[r2SCAN meta-GGA] tetragonal Co4NiIr4 (I4/mmm): average Bader charge of Co = 0.33 e, average Bader charge of Ni = 0.18 e, average Bader charge of Ir = -0.38 e
[r2SCAN meta-GGA] HfMnGa2 (P4/mmm): interband ε2 at 0.5 eV = 55, interband ε2 at 0.75 eV = 46, interband ε2 at 1 eV = 40, interband ε2 at 1.25 eV = 33, interband ε2 at 1.5 eV = 26, interband ε2 at 2 eV = 19
[r²SCAN+rVV10] triclinic C9H15BN8 (P-1): elastic constant C11 = 19.7 GPa, elastic constant C12 = 7.4 GPa, elastic constant C13 = 5.7 GPa, elastic constant C22 = 24.8 GPa, elastic constant C23 = 11.7 GPa, elastic constant C33 = 26.0 GPa
[r2SCAN meta-GGA] Y3ScIn4 (P4/mmm): rigidity modulus = 25.8 GPa, Young's modulus of elasticity = 68.1 GPa, Poisson's ratio (μ) = 0.32, D_calc = 6.30 g/cm^3, bulk modulus = 63.6 GPa, Ranganathan–Ostoja-Starzewski anisotropy index = 4.9
[r2SCAN meta-GGA] monoclinic Pd5Ga (C2/m): minimum Pd–Ga interatomic distance = 2.59 Å, dNN(Pd–Pd) = 2.70 Å
[HSE06 hybrid DFT] monoclinic NaLiNpSe3 (P21/m): calculated band-gap energy = 1.94 eV
[r²SCAN+U] rhombohedral Mg2FeSbO6 (R3): elastic constant C11 = 320 GPa, elastic constant C12 = 126 GPa, elastic constant C13 = 107 GPa, elastic constant C33 = 296 GPa, elastic constant C44 = 94.9 GPa, elastic constant C14 = 8.6 GPa
[r²SCAN+rVV10] monoclinic Cs2TaI4Cl2 (C2/m): energy above the convex hull = 13 meV/atom, cohesion energy = 3.46 eV per atom, D_calc = 4.89 g/cm^3, energy of formation including the spin-orbit interaction = -1.413 eV per atom
[HSE06 hybrid DFT] trigonal Ru2IrO6 (P321): calculated band-gap energy = 0.00 eV
[r²SCAN+rVV10] C11H7ClFN3O (P-1): conduction-band density-of-states effective mass = 6.9 m_e, effective conduction band density of states (300 K) = 4.5e+20 cm⁻³, energy of the next conduction band above the lowest one = 0.06 eV, hole eff. mass = 2.8 m_e, density-of-states mass md* for holes = 6.7 m_e, effective density of states at the valence band edge at 300 K = 4.3e+20 cm⁻³
[r2SCAN meta-GGA] tetragonal SrCu3Si (P4/nmm): K0 = 82 GPa
[r²SCAN+rVV10] monoclinic TlAuSnTe2 (P2/c): absorption cross section per unit volume of a small sphere in water from 400 to 700 nm = 12 μm²/μm³, absorption cross section per unit volume of a small sphere in water from 700 to 1350 nm = 3.5 μm²/μm³